First-principles data

Formula & Symmetry & System & measured & Theory & Remark & Result \\
\hline
LuCuIn(10-10) surface & P-62m & 18.9 Å film & - & DFT-HSE06 & - & density of states within about 0.2 eV of the Fermi level 0.421 states/eV per atom \\
RaMg2S3(010) surface & Immm & 7.8 Å film & - & DFT-PBEsol & - & calculated band gap 1.73 eV \\
NaLi3C4N4 & Pm & - & - & DFT-PBEsol & - & volume 19.4 Å³/atom \\
Ti2Sn & P63/mmc & - & - & MS2 & - & density of states within about 0.4 eV of the Fermi level 0.846 states/eV per atom \\
SrAgAl2Si & Imm2 & (010) surface, 8.8 Å film & - & DFT-r2SCAN & - & surface energy 0.93 J/m2 \\
LaPdHg & P-62m & (10-10) surface, 20.0 Å film & - & DFT-HSE06 & - & density of states within about 0.2 eV of the Fermi level 0.619 states/eV per atom \\
In2S3 & R-3c & (11-20) surface, 9.9 Å film & bulk In2S3 (I41/amd): band gap 1.96 eV & HSE12s & - & calculated band gap 1.55 eV \\
YScSe2 & P-3m1 & - & - & PET-OMat-S (machine-learned potential) & - & shear modulus (Hill average) 40.96 GPa; Young's modulus (Hill average) 104.8 GPa; elastic constant C11 112.7 GPa; elastic constant C12 43.51 GPa; elastic constant C13 71.10 GPa; elastic constant C33 129.4 GPa \\
Ti4N & Cmmm & carbon at the nitrogen position, 1 in 6 & - & DFT-PBEsol & - & density of states within about 0.4 eV of the Fermi level 0.949 states/eV per atom \\
Ta3WMo2N4 & P4mm & neutral molybdenum vacancy defect (5-fold site), 40-atom cell, from the pure elements & - & PET-OMAD-S (machine-learned potential) & - & defect formation energy 0.78 eV \\
Sc2Al3Ge2 & C2/m & - & - & SevenNet-0 (machine-learned potential) & - & shear modulus (Hill average) 22.52 GPa; Young's modulus (Hill average) 61.84 GPa; Poisson's ratio (Hill average) 0.373; longitudinal speed of sound in a polycrystal 5.179 km/s; transverse speed of sound in a polycrystal 2.331 km/s; elastic Debye temperature 298.2 K \\
Ti4InGeC2 & P-6m2 & - & - & r2SCAN+rVV10 & - & density of states within about 0.4 eV of the Fermi level 0.378 states/eV per atom \\
YHfNi2Al4 & Amm2 & neutral aluminum-on-nickel antisite defect (next to 6 Al and 3 Hf), 32-atom cell, from the pure elements & - & r2SCAN+rVV10 & - & defect formation energy 1.77 eV \\
AgSbSe3 & C2/m & - & - & AM05 & - & density of states within about 0.4 eV of the Fermi level 0.451 states/eV per atom \\
Ga2PBi(110) surface & I-42d & 4.2 Å film & - & SCAN & - & electron affinity 3.73 eV \\
BaAgBiTe3(010) surface & P21/m & 6.8 Å film & - & DFT-PBEsol & - & electron affinity 3.62 eV \\
CdRh4Zn2Ge & P4/mmm & - & - & HSE12s & - & density of states within about 0.4 eV of the Fermi level 0.259 states/eV per atom \\
Mg3Y2(110) surface & P4/mmm & 5.3 Å film & - & HSEsol & - & calculated band gap 0.00 eV \\
IrRh4In5(110) surface & P4/mmm & 8.8 Å film & - & DFT-HSE06 & - & work function 4.53 eV \\
Pd4Ag(10-11) surface & R-3m & 4.8 Å film & - & DFT-r2SCAN & - & surface energy 1.63 J/m2 \\
CdI2 & R-3m & sheet, 1 layer & bulk CdI2 (hexagonal): band gap 3.47 eV & HSE06+D3 & - & calculated band gap 3.48 eV \\
Hf4S5SeTe2 & Pm & sheet, 1 layer & - & SCAN+rVV10 & doubtful: it includes the strain energy of another functional's geometry & energy of formation -1.47 eV/atom \\
A15 Nb3Ir & - & tungsten at the iridium position, 1 in 8 & - & DFT-HSE06 & - & density of states within about 0.4 eV of the Fermi level 0.481 states/eV per atom \\
Ca3Au6Si5Ge & Fmm2 & - & - & DFT-PBEsol & - & mean distance from Si to its 5 nearest neighbours 2.496 Å \\
hexagonal La2O3 & P-3m1 & (10-11) surface, 11.8 Å film & - & rSCAN & doubtful: it includes the strain energy of another functional's geometry & surface energy 1.33 J/m2 \\
TiHfTaSe6 & Cm & sheet, 2 layers & - & r2SCAN+D3(BJ) & - & cleavage energy 0.43 J/m2 \\
CuGa2Te4 & P-42m & neutral tellurium vacancy defect, 28-atom cell & - & BEEF-vdW & - & density of states within about 0.4 eV of the Fermi level 0.386 states/eV per atom \\
Mg5ZnGe3O12 & P1 & - & - & r2SCAN+D3(BJ)-ATM & doubtful: it includes the strain energy of another functional's geometry & energy of formation -2.40 eV/atom \\
WMo2VSe8 & Pmm2 & - & - & DFT-PBEsol & - & density of states within about 0.4 eV of the Fermi level 0.374 states/eV per atom \\
L12 VCo3 & - & zinc at the vanadium position, 1 in 8 & - & DFT-r2SCAN & - & density of states within about 0.4 eV of the Fermi level 0.961 states/eV per atom \\
Li2TiTeO6 & R3 & - & - & DFT-r2SCAN & - & hole mass (harmonic mean over directions) 3.315 m_e \\
LaAu5Ga2Sn & P4/mmm & zinc at the gallium position, 1 in 8 & - & DFT (LDA) & - & density of states within about 0.4 eV of the Fermi level 0.405 states/eV per atom \\